Computed values

Hf1 O4 Si1 in I4$_{1}$/amd, no. 141, complex of the O vacancy and the Si vacancy, charge -1, spin 1/2, about C1 symmetry, nucleus: Si with 4 O at 1.62 to 1.63 Å, 5.46 Å from the atom with the most spin by HSE06 (remark: this charge is never the stable one; the isotropic part lacks core polarization) -> isotropic ²⁹Si hyperfine coupling a -0.67 MHz, axial ²⁹Si hyperfine coupling b (A∥ = a + 2b) -0.19 MHz
a-In–Ga–Zn–O with cation ratio In:Ga:Zn = 2:1:2, O atom (bonded to 2 In and 2 Zn; 3.42 Å from the defect) at interstitial H (charge -1; as a hydroxyl; nearest metals Zn at 2.6 Å, In at 2.7 Å, In at 2.7 Å, Zn at 2.9 Å and In at 2.9 Å) by LAK on r²SCAN geometries (remark: such values missed their lab check; a learned potential made the glass; it may ionize in a larger cell; metals trap two of the electrons, and in HSE06 such forms are almost never as stable as charge +1) -> quadrupole coupling C_Q of ¹⁷O 1.18 MHz